Calculated properties

| crystal | functional | remark | result |
|---|---|---|---|
| amorphous Sb19Ge18Se45Te18 | r2SCAN+rVV10 | a learned potential made the glass | high-frequency dielectric constant 10.2; ε$_{static}$ 21.5 |
| non-crystalline In$_{14}$Te$_{86}$ (at.%) | r2SCAN+rVV10 | a learned potential made the glass | mass per unit volume 5.795 g/cc; tensile modulus 20.149 GPa; CN_avg 2.687; average bond length 2.866 angstrom; formation energy E$_f$ -0.029 eV atom⁻¹ |